Calculated properties

Within DFT-HSE06, Sn replacing Sb (6-fold site) in CaV3Sb4 (Fmmm) (1 in 16) (remark: doubtful: the cell isn't fully relaxed) is found to have a substitution energy of -0.23 eV.
Ta replacing vanadium in VFe4AlSi2 (R-3m) (1 in 4) was studied in DFT-r2SCAN, where its substitution energy equals 0.66 eV.